According to r2SCAN+SOC, the monoclinic Pt2Rh2Ti3(001) surface (C2/m) (slab thickness = 12.6 Å) has a work function of 4.4 eV. According to r²SCAN, the hexagonal Ba2CuP2Pd(11-20) surface (P-6m2) (slab thickness = 6.2 Å) has a work function of 3.0 eV. According to HISS, the cubic AgAl(001) surface (Fd-3m) (slab thickness = 4.0 Å) (remark: doubtful: the k-mesh, or the interpolation on it, may be too coarse) has a work function of 4.1 eV. At the r²SCAN level, the trigonal MoNbTi(11-20) surface (P3m1) (slab thickness = 4.5 Å) shows a work function of 4.4 eV.